compound, space group, theory, result
Rb2UBr2Cl4, C2/m, r2SCAN+U shifted to the HSE06 gap, long-wavelength index of refraction 1.70; electronic part of the relative permittivity (ε_el) 2.88; optical constant n at 589 nm 1.73; birefringence in the long-wavelength limit 0.027; double refraction for 589 nm light 0.032; Abbe number V_d 33
Mg6Pd16Si7, No. 225, r2SCAN meta-GGA, unscreened Drude plasma frequency ħω_p 3.06 eV; lowest volume plasmon energy E_p 17.65 eV; quasi-static Q_LSPR (−ε_1/ε_2) at 633 nm 0.64; solar-weighted absorptance of an optically thick sample 35 %; VLT (10 nm film) 33 %; interband ε_2 averaged over 800–2500 nm 51
Au2CuNi, No. 65, r2SCAN meta-GGA, density of states at the Fermi energy 0.32 per eV per atom
Sc2MgPt4Al, P4/mmm, r2SCAN meta-GGA, elastic modulus c11 265 GPa; elastic modulus c12 97.8 GPa; elastic modulus c13 110 GPa; elastic modulus c33 260 GPa; elastic modulus c44 58.8 GPa; elastic modulus c66 12.9 GPa